Simulation summary

GeSb2Se2Te2 in Pmm2 by PET-OMAD-S (machine-learned potential) -> lowest q = 0 optical phonon frequency ν_opt (minus sign if imaginary) -96.87 cm^-1
ordered GaP0.4As0.2Sb0.4 in Cm by SevenNet-0 (machine-learned potential) -> lowest q = 0 optical phonon frequency ν_opt (minus sign if imaginary) 48.35 cm^-1
Al5InN6 in P31m by PET-OMAD-S (machine-learned potential) -> lowest q = 0 optical phonon frequency ν_opt (minus sign if imaginary) 165.9 cm^-1
SnSi5 in I-4m2 by GFN1-xTB (tight binding) -> lowest q = 0 optical phonon frequency ν_opt (minus sign if imaginary) 66.56 cm^-1
CoPd3Si4 in Pm by MACE-MPA-0 (machine-learned potential) -> lowest q = 0 optical phonon frequency ν_opt (minus sign if imaginary) 83.80 cm^-1
PbZnSe2 in R-3m by PBEsol -> lowest q = 0 optical phonon frequency ν_opt (minus sign if imaginary) 32.34 cm^-1
beta-MoGe2, under biaxial strain of +1% in the (001) plane by PBE -> lowest q = 0 optical phonon frequency ν_opt (minus sign if imaginary) 175.3 cm^-1
ordered Sc0.5Al0.5N in R-3m by PBE -> lowest q = 0 optical phonon frequency ν_opt (minus sign if imaginary) 205.2 cm^-1, mean high-frequency relative permittivity 8.032
tetragonal HfO2, under biaxial strain of +4.5% in the (001) plane by PBEsol -> lowest q = 0 optical phonon frequency ν_opt (minus sign if imaginary) -103.8 cm^-1, mean high-frequency relative permittivity 5.212, orientationally averaged refractive index in the long-wavelength limit 2.283, optical anisotropy Δn (n_e − n_o) -0.207; vs experiment: unstrained HfO2 (phase not stated): electronic permittivity 4 (refractive index squared), refractive index 1.95 (infrared)
Li5Cl4Br in R-3m by PET-OMat-S (machine-learned potential) -> lowest q = 0 optical phonon frequency ν_opt (minus sign if imaginary) 50.71 cm^-1
ordered In0.25Ga0.25Al0.5N in P-42m, under 7.5 GPa pressure by PBE -> lowest q = 0 optical phonon frequency ν_opt (minus sign if imaginary) 151.1 cm^-1
MgHg2BeS4 in P3m1 by MACE-MPA-0+D3(BJ) (machine-learned potential) -> lowest q = 0 optical phonon frequency ν_opt (minus sign if imaginary) 12.21 cm^-1
InAl2Bi3 in P3m1 by r2SCAN -> lowest q = 0 optical phonon frequency ν_opt (minus sign if imaginary) 27.94 cm^-1
LiInS2 in P3m1 by PBE -> lowest q = 0 optical phonon frequency ν_opt (minus sign if imaginary) 58.75 cm^-1
AuCuIn2Sn4 in P-3m1 by PET-OMat-S (machine-learned potential) -> lowest q = 0 optical phonon frequency ν_opt (minus sign if imaginary) 32.60 cm^-1
AlB2 in P6/mmm, under biaxial strain of +0.75% in the (10-10) plane by WC -> lowest q = 0 optical phonon frequency ν_opt (minus sign if imaginary) 287.1 cm^-1
FeAu2Ni4 in R-3m by EAM (force field) -> lowest q = 0 optical phonon frequency ν_opt (minus sign if imaginary) 33.60 cm^-1
matlockite-type BiOBr, +1.5% uniaxial deformation along [100] by r²SCAN+D3(BJ) -> lowest q = 0 optical phonon frequency ν_opt (minus sign if imaginary) 55.49 cm^-1
alpha-CdSO4 in Pmn21, under biaxial strain of -1.5% in the (001) plane by PET-OMAD-S (machine-learned potential) -> lowest q = 0 optical phonon frequency ν_opt (minus sign if imaginary) 63.52 cm^-1
LiOH in P21/m by PBE+D3(BJ) -> lowest q = 0 optical phonon frequency ν_opt (minus sign if imaginary) 191.8 cm^-1, mean high-frequency relative permittivity 2.673, orientationally averaged refractive index in the long-wavelength limit 1.635; vs experiment: LiOH (P4/nmm): refractive index 1.46 (at 589 nm)
tetragonal rutile SnO2, under biaxial strain of -3% in the (001) plane by PBE (remark: doubtful) -> lowest q = 0 optical phonon frequency ν_opt (minus sign if imaginary) 74.53 cm^-1
Bi2Te2Se, sheet, +0.8% biaxial strain in its plane by MACE-MPA-0 (machine-learned potential) -> lowest q = 0 optical phonon frequency ν_opt (minus sign if imaginary) 35.21 cm^-1
hexagonal-diamond Ge in P63/mmc, under biaxial strain of +2.4% in the (10-10) plane by r2SCAN -> lowest q = 0 optical phonon frequency ν_opt (minus sign if imaginary) 61.50 cm^-1
K2SeO in P63mc by SevenNet-l3i5 (machine-learned potential) (remark: doubtful: it relaxed to a cell whose proportions differ from the given one's by over 8%) -> lowest q = 0 optical phonon frequency ν_opt (minus sign if imaginary) -65.21 cm^-1
HfZr2TiSe8 in P-42m by MACE-MPA-0 (machine-learned potential) -> lowest q = 0 optical phonon frequency ν_opt (minus sign if imaginary) 50.15 cm^-1
Pb2TiSnO6 in P4/mmm by PBE -> lowest q = 0 optical phonon frequency ν_opt (minus sign if imaginary) -248.5 cm^-1
NaCl-type SrTe, under biaxial strain of -1.6% in the (001) plane by r2SCAN -> lowest q = 0 optical phonon frequency ν_opt (minus sign if imaginary) 110.6 cm^-1
RbN2 in I4/mmm by PBEsol -> lowest q = 0 optical phonon frequency ν_opt (minus sign if imaginary) 166.3 cm^-1
SnCoPF in P4/mmm by PBEsol -> lowest q = 0 optical phonon frequency ν_opt (minus sign if imaginary) -148.6 cm^-1
ordered AlP0.5Sb0.5 in P-4m2, +2.4% uniaxial deformation along [100] by rev-vdW-DF2 -> lowest q = 0 optical phonon frequency ν_opt (minus sign if imaginary) 98.38 cm^-1
GeGa4Te7 in P-3m1 by rVV10 -> lowest q = 0 optical phonon frequency ν_opt (minus sign if imaginary) -56.36 cm^-1
Cu3Sb2 in Pn-3m by PBEsol -> lowest q = 0 optical phonon frequency ν_opt (minus sign if imaginary) -46.37 cm^-1